Computed values

Within DFT (r2SCAN), tetragonal CuIn<sub>2</sub>AsSe<sub>2</sub> (I-4m2) is found to have an elastic constant C<sub>44</sub> of 33.29 GPa, a polycrystalline Poisson's ratio ν (Hill average) of 0.319, a v<sub>L</sub> (polycrystal) of 4.054 km s⁻¹, a speed of sound (shear waves, polycrystal) of 2.091 km s⁻¹ and a θ<sub>D</sub> from elastic constants of 235.7 K.
tetragonal ZrTi<sub>4</sub>Co (P4/mmm) was studied in SevenNet-l3i5 (machine-learned potential), where its elastic constant C<sub>44</sub> equals 22.37 GPa, its polycrystalline Poisson's ratio ν (Hill average) equals 0.418, its v<sub>L</sub> (polycrystal) equals 5.479 km s⁻¹, its speed of sound (shear waves, polycrystal) equals 2.058 km s⁻¹ and its θ<sub>D</sub> from elastic constants equals 268.8 K.